Calculated properties

With HSE06, we obtain for a neutral Co self-interstitial in hexagonal La₆CoZn₂ (P6̄2m, No. 189) (27-atom host supercell) a density of electronic states g(E) within roughly 0.4 eV on either side of the Fermi level of 0.852 states/eV per atom. Calculations on Al substituting for Pt in LaPtAs (P63/mmc) (1 in 8) with LDA yield a density of electronic states g(E) within roughly 0.4 eV on either side of the Fermi level of 0.528 states/eV per atom. With PBEsol, we obtain for a neutral P vacancy (site 2 of 2) in hexagonal ordered TaAs₀.₄P₀.₆ (P6̄m2, No. 187) (30-atom host supercell) a density of electronic states g(E) within roughly 0.4 eV on either side of the Fermi level of 0.306 states/eV per atom. With PBEsol, we obtain for Ta4Mo3 (R-3m) a density of electronic states g(E) within roughly 0.4 eV on either side of the Fermi level of 0.777 states/eV per atom. Calculations on a Co-on-vanadium substitution (site 1 of 3) in rhombohedral TiV₃O₆ (R3m, No. 160) (on 1 of 9 sublattice sites) with r2SCAN+rVV10 (remark: doubtful: the cells may be in different spin or electronic states, so their differences needn't come from the stated change) yield a density of electronic states g(E) within roughly 0.4 eV on either side of the Fermi level of 0.273 states/eV per atom. Calculations on a Se-on-Br substitution (5-fold site) in tetragonal K₂NiBr₅ (P4/mmm, No. 123) (on 1 of 20 sublattice sites) with r2SCAN (remark: doubtful: the cells may differ in a second way, such as a distortion that only some of them made, so their differences needn't come from the stated change) yield a density of electronic states g(E) within roughly 0.4 eV on either side of the Fermi level of 0.220 states/eV per atom, a spin polarization near the Fermi level of -34.00 %, a total magnetic moment per cell of 0.500 μ_B and a maximum local spin moment of 1.332 μ_B. Calculations on a neutral Ni-on-Y antisite defect in hexagonal YNi₂Ga (P6₃/mmc, No. 194) (32-atom host supercell) with HSE06 yield a density of electronic states g(E) within roughly 0.4 eV on either side of the Fermi level of 0.465 states/eV per atom. Calculations on a neutral Sn vacancy in hexagonal Zr₅Sn₃S (P6₃/mcm, No. 193) (36-atom host supercell) with r2SCAN+SOC yield a density of electronic states g(E) within roughly 0.4 eV on either side of the Fermi level of 0.543 states/eV per atom. Calculations on a Hf-on-Sr substitution in rhombohedral BaSrRhGe (R3m, No. 160) (on 1 of 7 sublattice sites) with rev-vdW-DF2 yield a density of electronic states g(E) within roughly 0.4 eV on either side of the Fermi level of 0.879 states/eV per atom. With HSEsol, we obtain for orthorhombic Cu₃Al (Immm, No. 71) a density of electronic states g(E) within roughly 0.4 eV on either side of the Fermi level of 0.213 states/eV per atom. With PBEsol, we obtain for a neutral Sc vacancy (4-fold site) in orthorhombic Sc₅Si₂Sb (Fmmm, No. 69) (32-atom host supercell) a density of electronic states g(E) within roughly 0.4 eV on either side of the Fermi level of 1.112 states/eV per atom. With OFR2, we obtain for an As-on-P substitution in trigonal La₃Rh₉P₂ (P3̄m1, No. 164) (on 1 of 4 sublattice sites) a density of electronic states g(E) within roughly 0.4 eV on either side of the Fermi level of 0.624 states/eV per atom. With SOGGA11, we obtain for a neutral Zn vacancy (5-fold site) in tetragonal Ca₂Cu₄Zn₃Al (P4̄m2, No. 115) (30-atom host supercell) a density of electronic states g(E) within roughly 0.4 eV on either side of the Fermi level of 0.447 states/eV per atom. With LAK, we obtain for a Ga-on-Zr substitution in 1T-ZrTe₂ (25% Ga doping) a density of electronic states g(E) within roughly 0.4 eV on either side of the Fermi level of 0.388 states/eV per atom. With r2SCAN, we obtain for monoclinic CrPt₄ (C2/m, No. 12) a density of electronic states g(E) within roughly 0.4 eV on either side of the Fermi level of 1.117 states/eV per atom and a maximum local spin moment of 3.158 μ_B. With OFR2, we obtain for a neutral Ti-on-Au antisite defect (next to 8 Au, 2 Ti and 2 Zr) in monoclinic ordered Zr₀.₅Ti₀.₅Au₃ (C2/m, No. 12) (32-atom host supercell) a density of electronic states g(E) within roughly 0.4 eV on either side of the Fermi level of 0.711 states/eV per atom. With PBEsol, we obtain for a neutral H interstitial in Ge2Si5C (Amm2) (32-atom cell) a density of electronic states g(E) within roughly 0.4 eV on either side of the Fermi level of 0.165 states/eV per atom. With r2SCAN, we obtain for Ge substituting for Sn in HfZrSn (P4/nmm) (1 in 8) a density of electronic states g(E) within roughly 0.4 eV on either side of the Fermi level of 0.739 states/eV per atom. With SCAN+rVV10, we obtain for orthorhombic Sr₂Cu₃O₅ (Cmmm, No. 65) a density of electronic states g(E) within roughly 0.4 eV on either side of the Fermi level of 0.256 states/eV per atom. With PBEsol, we obtain for AuSb (Pnma) a density of electronic states g(E) within roughly 0.4 eV on either side of the Fermi level of 0.369 states/eV per atom. Calculations on Sr2PdGe2 (C2/m) with HSE06 yield a density of electronic states g(E) within roughly 0.4 eV on either side of the Fermi level of 0.426 states/eV per atom. With PBEsol, we obtain for Ca5Li (P-1) (remark: doubtful) a density of electronic states g(E) within roughly 0.4 eV on either side of the Fermi level of 1.189 states/eV per atom. Calculations on W substituting for Mn in MnAl6 (Cmcm) (1 in 4) with optB88-vdW yield a density of electronic states g(E) within roughly 0.4 eV on either side of the Fermi level of 0.375 states/eV per atom. Calculations on a neutral Co-on-Si antisite in CoTi2Si2 (P4/mbm) (30-atom cell) with r2SCAN yield a density of electronic states g(E) within roughly 0.4 eV on either side of the Fermi level of 0.561 states/eV per atom.